Simulation summary

crystal	space group	case	functional	remark	result
rhombohedral Pb7Ge3Sn4	R3m, no. 160	at 1.5 GPa	PBEsol	-	density of states within about 0.4 eV of the Fermi level 0.223 states/eV per atom
trigonal VMo3Se5Te3	P3m1, no. 156	-	PBE	-	net magnetic moment 0.1 μB/atom
rhombohedral MoCo	R-3m, no. 166	-	PBE	not the ground state	density of states within about 0.2 eV of the Fermi level 1.245 states/eV per atom; mean Fermi velocity 4.159 10⁵ m/s; spin polarisation near the Fermi level -8.33 %; largest spin moment on one atom 0.641 μB; Drude plasma energy (mean over directions) 7.325 eV; Drude plasma energy (in the basal plane) 7.727 eV
tetragonal ZrSi4GeN8	I-4, no. 82	ε_biax = +1.6% in the (001) plane, all other strains zero	mBJ	-	calculated smallest direct gap 3.286 eV